Calculations on Fd-3m Si_(1−x)Te_x with x = 1.85% (9.2×10²⁰ substitutional Te atoms per cm³) (periodic array of neutral dopants, at the undoped r2SCAN lattice, no spin-orbit coupling) with TASK on r²SCAN geometries (remark: not checked against measurements) yield a number of free electrons per dopant of 2.
Calculations on bulk InAs (F-43m) in which 1.56% of the indium sites are occupied by silicon (impurity density 2.8×10²⁰ cm⁻³) (periodic array of neutral dopants, at the undoped r2SCAN+rVV10 lattice, no spin-orbit coupling) with LAK on r²SCAN geometries (remark: not checked against measurements) yield a number of free electrons per dopant of 1.
With TASK on r²SCAN geometries, we obtain for InGaZnO4 (R3m) with Ti on 6.25% of the Ga sites (7.7×10²⁰ cm⁻³) (crystal with Ga and Zn in separate layers, periodic array of neutral dopants, at the undoped r2SCAN lattice, no spin-orbit coupling) (remark: not checked against measurements; one dopant per cell can't show mixed charge states; dopant states pin the Fermi level, so the carrier count is an estimate) a number of free electrons per dopant of 0.88.
With LAK on r²SCAN geometries, we obtain for Fd-3m Ge_(1−x)As_x with x = 0.463% (2.0×10²⁰ substitutional As atoms per cm³) (periodic array of neutral dopants, at the undoped r2SCAN lattice, no spin-orbit coupling, conduction band edge taken at L) (remark: not checked against measurements) a number of free electrons per dopant of 1.
Calculations on Si3Ge (space group P-4m2) with substitutional P occupying 3.12% of the Ge sublattice (3.8×10²⁰ atoms/cm³) (ordered alloy, periodic array of neutral dopants, at the undoped r2SCAN lattice, no spin-orbit coupling) with TASK on r²SCAN geometries (remark: not checked against measurements) yield a number of free electrons per dopant of 1.
Calculations on InGaZnO4 (R3m) with Zr on 11.1% of the Ga sites (1.4×10²¹ cm⁻³) (crystal with Ga and Zn in separate layers, periodic array of neutral dopants, at the undoped r2SCAN lattice, no spin-orbit coupling) with TASK on r²SCAN geometries (remark: not checked against measurements) yield a number of free electrons per dopant of 1.
With r2SCAN meta-GGA, we obtain for 3C-SiC:Te (F-43m, [Te] = 1.5×10²¹ cm⁻³, 3.12% of Si sites) (periodic array of neutral dopants, at the undoped r2SCAN lattice, site symmetry -43m, no spin-orbit coupling) (remark: not checked against measurements; another form is close in energy, and other methods may prefer it) a number of free electrons per dopant of 2.
With TASK on r²SCAN geometries, we obtain for InGaZnO4:Ge (R3m) at a doping concentration of 7.7×10²⁰ cm⁻³ (6.25% of Zn replaced) (crystal with Ga and Zn in separate layers, periodic array of neutral dopants, at the undoped r2SCAN lattice, no spin-orbit coupling) (remark: not checked against measurements) a number of free electrons per dopant of 2.
Calculations on 4H-SiC:Sb (P63mc, [Sb] = 1.3×10²¹ cm⁻³, 2.78% of Si sites) (periodic array of neutral dopants, site beside 4 C (quasi-cubic), at the undoped r2SCAN lattice, site symmetry 3m, no spin-orbit coupling) with r2SCAN meta-GGA (remark: not checked against measurements; another form is close in energy, and other methods may prefer it) yield a number of free electrons per dopant of 1.
With TASK on r²SCAN geometries, we obtain for the P63mc phase of ZnO incorporating 1.2×10²¹ H atoms per cm³ in place of 2.78% of its O atoms (periodic array of neutral dopants, at the undoped r2SCAN lattice, site symmetry 3m, no spin-orbit coupling) (remark: not checked against measurements; another form is close in energy, and other methods may prefer it) a number of free electrons per dopant of 1.
With LAK on r²SCAN geometries, we obtain for Sb-substituted SiGe (F-43m, Ge-site dopant fraction 6.25%, dopant concentration 1.5×10²¹ cm⁻³) (ordered alloy, periodic array of neutral dopants, at the undoped r2SCAN lattice, no spin-orbit coupling) (remark: not checked against measurements) a number of free electrons per dopant of 1.
Calculations on antimony-doped Si3Ge (P-4m2) containing 7.5×10²⁰ cm⁻³ of substitutional Sb_Ge (6.25% of that sublattice) (ordered alloy, periodic array of neutral dopants, at the undoped r2SCAN lattice, no spin-orbit coupling) with HSE06 on r²SCAN geometries (remark: not checked against measurements) yield a number of free electrons per dopant of 1 and a calculated band gap of the undoped host of 0.908 eV.
Calculations on Fd-3m Si_(1−x)As_x with x = 1.56% (7.7×10²⁰ substitutional As atoms per cm³) (periodic array of neutral dopants, at the undoped r2SCAN lattice, no spin-orbit coupling) with r2SCAN meta-GGA (remark: not checked against measurements) yield a number of free electrons per dopant of 1.
Calculations on Fd-3m Si_(1−x)Te_x with x = 1.56% (7.7×10²⁰ substitutional Te atoms per cm³) (periodic array of neutral dopants, at the undoped r2SCAN lattice, no spin-orbit coupling) with r2SCAN meta-GGA (remark: not checked against measurements) yield a number of free electrons per dopant of 2.
Calculations on InGaZnO4 (R3m) with Ge on 25% of the Ga sites (3.1×10²¹ cm⁻³) (crystal with Ga and Zn in separate layers, periodic array of neutral dopants, at the undoped r2SCAN lattice, no spin-orbit coupling) with TASK on r²SCAN geometries (remark: not checked against measurements) yield a number of free electrons per dopant of 1.
Calculations on 1.5×10²¹ cm⁻³ Bi-doped Si3Ge (P-4m2 host, Si-site dopant fraction 4.17%) (ordered alloy, periodic array of neutral dopants, site beside 2 Si and 2 Ge, at the undoped r2SCAN lattice, site symmetry mm2, no spin-orbit coupling) with TASK on r²SCAN geometries (remark: not checked against measurements; another form is close in energy, and other methods may prefer it) yield a number of free electrons per dopant of 1.
With LAK on r²SCAN geometries, we obtain for the P63mc phase of ZnO incorporating 2.6×10²¹ Ti atoms per cm³ in place of 6.25% of its Zn atoms (periodic array of neutral dopants, at the undoped r2SCAN lattice, no spin-orbit coupling) (remark: not checked against measurements; one dopant per cell can't show mixed charge states; dopant states pin the Fermi level, so the carrier count is an estimate) a number of free electrons per dopant of 0.87.
Calculations on 3C-SiC:Sb (F-43m, [Sb] = 3.0×10²¹ cm⁻³, 6.25% of C sites) (periodic array of neutral dopants, at the undoped r2SCAN lattice, no spin-orbit coupling) with r2SCAN meta-GGA (remark: not checked against measurements) yield a number of free electrons per dopant of 1.
Calculations on 3C-SiC (F-43m) at a substitutional Sb doping level of 4.5×10²⁰/cm³ (0.926% of C sites) (periodic array of neutral dopants, at the undoped r2SCAN lattice, no spin-orbit coupling) with TASK on r²SCAN geometries (remark: not checked against measurements) yield a number of free electrons per dopant of 1.
With r2SCAN meta-GGA, we obtain for bulk GaAs (F-43m) in which 1.56% of the gallium sites are occupied by germanium (impurity density 3.4×10²⁰ cm⁻³) (periodic array of neutral dopants, at the undoped r2SCAN lattice, no spin-orbit coupling) (remark: not checked against measurements) a number of free electrons per dopant of 1.
Calculations on bulk InAs (F-43m) in which 1.56% of the indium sites are occupied by germanium (impurity density 2.8×10²⁰ cm⁻³) (periodic array of neutral dopants, at the undoped r2SCAN+rVV10 lattice, no spin-orbit coupling) with TASK on r²SCAN geometries (remark: not checked against measurements) yield a number of free electrons per dopant of 1.
Calculations on bulk InAs (F-43m) in which 1.56% of the arsenic sites are occupied by tellurium (impurity density 2.8×10²⁰ cm⁻³) (periodic array of neutral dopants, at the undoped r2SCAN+rVV10 lattice, no spin-orbit coupling) with LAK on r²SCAN geometries (remark: not checked against measurements) yield a number of free electrons per dopant of 1.
With LAK on r²SCAN geometries, we obtain for H-doped β-Ga2O3 (C2/m, 1.67% of O sites substituted, 9.5×10²⁰ cm⁻³) (periodic array of neutral dopants, site beside 3 Ga (1 of them tetrahedral), at the undoped r2SCAN lattice, site symmetry m, no spin-orbit coupling) (remark: not checked against measurements; another form is close in energy, and other methods may prefer it) a number of free electrons per dopant of 1.
Calculations on the P6₃mc phase of GaN with 1.39% of its gallium atoms replaced by tin (6.1×10²⁰ cm⁻³) (periodic array of neutral dopants, at the undoped r2SCAN lattice, no spin-orbit coupling) with TASK on r²SCAN geometries (remark: not checked against measurements) yield a number of free electrons per dopant of 1.